First-principles data

Ga₂O₃ in the amorphous state, O atom (neighbours Ga at 1.81 Å (which has 4 O), Ga at 1.85 Å (5 O), Ga at 1.96 Å (3 O); 2.5 Å from the defect) at an O vacancy (charge 0; the missing O was bonded to 2 Ga; nearest metals Ga at 1.4 Å, Ga at 1.6 Å, Ga at 2.7 Å, Ga at 3.6 Å and Ga at 3.6 Å), broadening of 1 eV, energy axis shifted so the ZnO peak matches experiment by LAK with a full core hole on r²SCAN geometries (remark: not checked against measurements; a learned potential made the glass) -> O K-edge absorption cross section at the 1st of 3 peaks 1.35 Mb, O K-edge XANES peak height (absolute cross section, 2nd of 3 peaks) 0.98 Mb, O K-edge XANES intensity at the top of peak 3 of 3 (as a cross section) 0.57 Mb